r²SCAN + T-matrix and Boltzmann transport gives the point defect P_C in 4H-SiC (1×10²⁰ cm⁻³ defects of charge +1 on quasi-cubic C sites of the 4H lattice, ignoring scattering by free carriers) (remark: this method missed its lab check on dopants that give free carriers; the defect's scattering is probably a little low) an average phonon-defect scattering rate at 2 THz of 0.057 ns⁻¹, an average phonon-defect scattering rate at 3 THz of 0.33 ns⁻¹, an average phonon-defect scattering rate at 4 THz of 1.3 ns⁻¹, an average phonon-defect scattering rate at 6 THz of 20 ns⁻¹, an average phonon-defect scattering rate at 8 THz of 140 ns⁻¹ and an average phonon-defect scattering rate at 12 THz of 68 ns⁻¹.
scalar-relativistic PBE0 predicts that the Sc + Nb system (two neutral atoms in free space) (spin-polarized (unrestricted), lowest state found) (remark: unlike r2SCAN's) has an excess of α over β electrons at an interatomic distance of 1.2 Å of 2, an excess of α over β electrons at an interatomic distance of 1.3 Å of 2, an excess of α over β electrons at an interatomic distance of 1.4 Å of 2, an excess of α over β electrons at an interatomic distance of 1.5 Å of 2, an excess of α over β electrons at an interatomic distance of 1.6 Å of 2 and an excess of α over β electrons at an interatomic distance of 1.8 Å of 2.